Simulation summary

crystal, symmetry, case, method, remark, result
clean In2O3(111) surface of the bixbyite phase, -, "top In atom (originally bonded to 5 O) carrying 2 acac (the surface has 2 H on its O atoms), 1.78 nm² supercell", r2SCAN+rVV10, a state may be metastable, Bader charge of the In atom 2.01 e; total Bader charge of the ligands -1.41 e; outward displacement of the In atom 0.51 Å; length of the In atom's shortest bond to the surface 2.09 Å; number of the In atom's remaining bonds to the surface 4
InF3(01-12), -, "top In atom (originally bonded to 6 F) carrying 2 I (the surface has 2 F fewer), 1.17 nm² cell", r2SCAN+rVV10, a state may be metastable, Bader charge of the In atom 1.92 e; total Bader charge of the ligands -0.69 e; outward displacement of the In atom 0.14 Å; length of the In atom's shortest bond to the surface 2.06 Å; number of the In atom's remaining bonds to the surface 4
clean Al-adatom AlN(000-1)-(2×2) surface, -, "neutral In atom on Al's site, 1.00 nm² supercell", r2SCAN+rVV10, -, Bader charge of the In atom (in an adatom's place) 1.18 e; Bader charge of the In atom (in the second atomic layer) 1.66 e; Bader charge of the In atom (in the fourth atomic layer) 1.55 e; Bader charge of the In atom (in the sixth atomic layer) 1.56 e
h-boron nitride, "P63/mmc, hexagonal", B-site In, r2SCAN+rVV10, -, Bader charge of the In atom (defect charge +1) 1.71 e; Bader charge of the In atom (defect charge 0) 1.68 e; Bader charge of the In atom (defect charge -1) 1.18 e; Bader charge of the In atom (defect charge -2) 0.85 e
2H-molybdenum diselenide, -, Mo-site In, r2SCAN+rVV10, -, Bader charge of the In atom (defect charge +1) 1.14 e; Bader charge of the In atom (defect charge -2) 1.19 e
2H-MoS2, P63/mmc, In on Mo's site, r2SCAN+rVV10, this charge state isn't settled, Bader charge of the In atom (defect charge -1) 1.36 e
hafnium oxide, "P42/nmc, tetragonal", Hf-site In, r²SCAN, -, Bader charge of the In atom (defect charge -1) 2.02 e; Bader charge of the In atom (defect charge -3) 0.89 e
clean GaN(10-10), -, "neutral In atom on Ga's site, 1.32 nm² cell", r2SCAN+rVV10, -, Bader charge of the In atom (in the top atomic layer) 1.48 e; Bader charge of the In atom (in the second atomic layer) 1.58 e; Bader charge of the In atom (in the third atomic layer) 1.55 e; Bader charge of the In atom (in the fourth atomic layer) 1.58 e; Bader charge of the In atom (in the sixth atomic layer) 1.58 e
yttrium aluminum garnet (YAG), -, Y-site In, r²SCAN, this charge state isn't settled, Bader charge of the In atom (defect charge -2) 0.82 e